r2SCAN predicts that Sc2CoCGe (No. 12) has a density of 5.513 g/cm³, an average nearest-neighbor distance ⟨dNN⟩ of 2.291 angstrom, a lattice constant a of 9.948 angstrom, a cell parameter along the b axis of 3.505 angstrom, a c-axis lattice parameter of 9.138 angstrom and a lattice angle β of the conventional cell of 118.0 deg.
r2SCAN predicts that In2GaPBi2 (No. 119) has a density of 6.520 g/cm³, an average nearest-neighbor distance ⟨dNN⟩ of 2.682 angstrom, a lattice constant a of 4.465 angstrom, a c-axis lattice parameter of 19.12 angstrom and an average distance from the Bi site to its 4 nearest neighbors of 2.805 angstrom.
r2SCAN+rVV10 predicts that SnTaNbTe6 (No. 8) has a density of 7.349 g/cm³, an average nearest-neighbor distance ⟨dNN⟩ of 2.845 angstrom, a lattice constant a of 13.47 angstrom, a cell parameter along the b axis of 3.508 angstrom, a c-axis lattice parameter of 11.71 angstrom and a lattice angle β of the conventional cell of 108.9 deg.
r2SCAN gives Sc2PSe (No. 59) a density of 4.229 g/cm³, an average nearest-neighbor distance ⟨dNN⟩ of 2.613 angstrom, a lattice constant a of 3.797 angstrom, a cell parameter along the b axis of 5.365 angstrom, a c-axis lattice parameter of 7.704 angstrom and an average distance from the P site to its 6 nearest neighbors of 2.623 angstrom.
r2SCAN+D3(BJ) gives Sb8SeS5Te6 (No. 6) a density of 5.714 g/cm³, an average nearest-neighbor distance ⟨dNN⟩ of 2.813 angstrom, a lattice constant a of 7.177 angstrom, a cell parameter along the b axis of 4.095 angstrom, a c-axis lattice parameter of 19.73 angstrom and a lattice angle β of the conventional cell of 97.19 deg.
r2SCAN gives PbPd6Bi (P4/mmm) a density of 12.84 g/cm³, an average nearest-neighbor distance ⟨dNN⟩ of 2.881 angstrom, a lattice constant a of 4.091 angstrom, a c-axis lattice parameter of 8.149 angstrom and an average distance from the Pb site to its 12 nearest neighbors of 2.882 angstrom.
r2SCAN+D3(BJ) gives Zr2NbReS8 (No. 44) a density of 4.904 g/cm³, an average nearest-neighbor distance ⟨dNN⟩ of 2.462 angstrom, a lattice constant a of 3.374 angstrom, a cell parameter along the b axis of 24.62 angstrom, a c-axis lattice parameter of 5.853 angstrom and an average distance from the Re site to its 6 nearest neighbors of 2.429 angstrom.
HSE06 gives double perovskite strontium aluminum niobate (biaxial ε∥ = -3%, (001) plane) a density of 5.739 g/cm³, an average nearest-neighbor distance ⟨dNN⟩ of 2.042 angstrom, a min. O–1NN distance of 1.837 angstrom, a d_max from O to its first coordination shell of 1.996 angstrom and a strain component in the direction normal to (001) of 2.552 %.
r2SCAN predicts that Nb4W2PtCu (No. 166) has a density of 12.57 g/cm³, an average nearest-neighbor distance ⟨dNN⟩ of 2.742 angstrom, a lattice constant a of 4.536 angstrom, a c-axis lattice parameter of 22.19 angstrom and an average distance from the Pt site to its 8 nearest neighbors of 2.795 angstrom.
PBEsol predicts that In2TeO6 (Cmce) has a density of 6.870 g/cm³, an average nearest-neighbor distance ⟨dNN⟩ of 2.003 angstrom, a lattice constant a of 5.411 angstrom, a cell parameter along the b axis of 15.68 angstrom, a c-axis lattice parameter of 5.166 angstrom and an average distance from the In site to its 5 nearest neighbors of 2.141 angstrom.
PBEsol predicts that Fe2Mn (Immm) (remark: not the ground state; doubtful) has a density of 8.924 g/cm³, an average nearest-neighbor distance ⟨dNN⟩ of 2.431 angstrom, a lattice constant a of 2.431 angstrom, a cell parameter along the b axis of 3.465 angstrom, a c-axis lattice parameter of 7.362 angstrom and an average distance from the Mn site to its 12 nearest neighbors of 2.444 angstrom.
r2SCAN gives PtAu4Li4 (No. 139) a density of 12.18 g/cm³, an average nearest-neighbor distance ⟨dNN⟩ of 2.699 angstrom, a lattice constant a of 8.368 angstrom, a c-axis lattice parameter of 3.934 angstrom and an average distance from the Li site to its 12 nearest neighbors of 2.773 angstrom.
HSE06+D3 gives Bi2Sb2Te3S3 (No. 6) a density of 6.316 g/cm³, an average nearest-neighbor distance ⟨dNN⟩ of 2.749 angstrom, a lattice constant a of 7.099 angstrom, a cell parameter along the b axis of 4.109 angstrom, a c-axis lattice parameter of 10.39 angstrom and a lattice angle β of the conventional cell of 98.55 deg.
r2SCAN+rVV10 predicts that FePb2C6P6 (No. 147) has a density of 3.621 g/cm³, an average nearest-neighbor distance ⟨dNN⟩ of 1.799 angstrom, a lattice constant a of 7.675 angstrom, a c-axis lattice parameter of 6.547 angstrom and a mean radius of the first coordination shell around the phosphorus site of 1.604 angstrom.
PBEsol predicts that CaAlBSnO6 (No. 146) has a density of 4.119 g/cm³, an average nearest-neighbor distance ⟨dNN⟩ of 1.684 angstrom, a lattice constant a of 5.046 angstrom, a c-axis lattice parameter of 16.05 angstrom and an average distance from the Ca site to its 6 nearest neighbors of 2.383 angstrom.
PBEsol predicts that PdPtFeTe6 (No. 149) has a density of 8.894 g/cm³, an average nearest-neighbor distance ⟨dNN⟩ of 2.570 angstrom, a lattice constant a of 6.814 angstrom, a c-axis lattice parameter of 5.214 angstrom and an average distance from the Fe site to its 6 nearest neighbors of 2.535 angstrom.